Simulation summary

- gas-phase reaction GaH2(NEtMe) → GaH2(NHMe) + C2H4: PBE0-D3(BJ) magnitude of the transition state's imaginary frequency 490 cm-1, C-H distance in the transition state (breaking bond) 1.849 Å, N-C distance in the transition state (breaking bond) 1.546 Å, N-H distance in the transition state (forming bond) 1.105 Å